Simulation summary

| crystal | symmetry | case | functional | remark | result |
|---|---|---|---|---|---|
| cubic perovskite KTaO3 | - | -2% biaxial strain parallel to (110) | MACE-MPA-0 (machine-learned potential) | - | energy relative to the unstrained cell 12.06 meV/atom; mean in-plane stress, positive in tension -7.587 GPa |
| Pu2O3 | P-3m1 | - | r2SCAN | - | magnetic moment 2.00 μB/atom |
| HfSnPtTe6 | No. 156 | 3 GPa | r2SCAN+D3(BJ) | - | change in volume -6.953 % |
| C8H4N2 | P21/c | - | evGW@r2SCAN | - | calculated band gap 6.55 eV |
| In4AlP4Sb | R3m | +1% uniaxial strain along [0001] | PBEsol | - | volume 26.1 Å³/atom |
| RhCoZnAl | No. 216 | - | HSE06 | - | density of states within about 0.2 eV of the Fermi level 0.238 states/eV per atom; mean Fermi velocity 9.267 10⁵ m/s |
| Pt2Ni3Si4 | No. 156 | - | mBEEF | - | formation energy -0.33 eV/atom |
| CaNS3 | No. 148 | - | rev-vdW-DF2 | - | formation energy -0.55 eV/atom |
| As4S3Te3 | - | sheet, in-plane strain: +3%, biaxial | r2SCAN | doubtful | ionization potential 6.25 eV |
| GaPO4 | No. 180 | - | LAK | - | electron effective mass 0.49 m_e |
| V2Mn3Al | No. 123 | - | PBEsol | - | volume 11.8 Å³/atom |
| SrAg2SeTe | No. 156 | +3% biaxial strain parallel to (10-10) | r2SCAN+SOC | - | calculated band gap 0.51 eV |
| SnSi5 | No. 164 | lattice fixed to that of GeSi5 | r2SCAN | - | mean distance to the nearest neighbour 2.334 Å; mean distance from the Sn site to its 4 nearest neighbours 2.610 Å |
| GaB2NP2 | No. 156 | lattice fixed to that of GaB2NAs2 | HSE06 | - | bulk modulus 109 GPa |
| Rh2Ni | No. 164 | - | MGGAC | - | calculated band gap 0.00 eV |
| ScNaSnS4 | No. 74 | - | PET-OMat-S (machine-learned potential) | - | bulk modulus 50 GPa |